Simulation summary

wurtzite GaN in P63mc, Al on Ga's site next to Fe on Ga's site, net spin 5 μB at charge 0 and 4 μB at charge -1 by HISS (remark: such values missed their lab check) → relaxation energy (charge 0, from the geometry of charge -1) 0.64 eV, Huang Rhys factor (charge 0, from the geometry of charge -1) 8.6, effective phonon energy (charge 0, along the 0/-1 configuration coordinate) 71 meV, relaxation energy (charge -1, from the geometry of charge 0) 0.62 eV, Huang Rhys factor (charge -1, from the geometry of charge 0) 8.8, effective phonon energy (charge -1, along the 0/-1 configuration coordinate) 66 meV
β-gallium(III) oxide, Be(Ga), on the Ga site with 4 O neighbours at a mean 1.84 Å, net spin 2 μB at charge +1 and 1 μB at charge 0 by HSE06 (remark: the same atoms are lower as another defect; from an extrapolated curve; such values missed their lab check) → relaxation energy (charge +1, from the geometry of charge 0) 1.07 eV, Huang Rhys factor (charge +1, from the geometry of charge 0) 26
HfZrO4 in Pc, Sc on Hf's site next to a vacancy of O, on the O site with 2 Hf + 2 Zr neighbours at a mean 2.19 Å, net spin 0 μB at charge -1 and 1 μB at charge -2 by HISS (remark: the pair isn't bound at some charges; such values missed their lab check) → relaxation energy (charge -1, from the geometry of charge -2) 0.90 eV, Huang Rhys factor (charge -1, from the geometry of charge -2) 21, effective phonon energy (charge -1, along the -1/-2 configuration coordinate) 35 meV, effective phonon energy (charge -2, along the -1/-2 configuration coordinate) 33 meV
baddeleyite-type hafnia, nearest-neighbor Va(O)–Va(Hf) pair, on the O site with 3 Hf neighbours at a mean 2.08 Å, net spin 2 μB at charge +2 and 1 μB at charge +1 by HSE06 (remark: from an extrapolated curve; such values missed their lab check) → relaxation energy (charge +2, from the geometry of charge +1) 1.17 eV, Huang Rhys factor (charge +2, from the geometry of charge +1) 35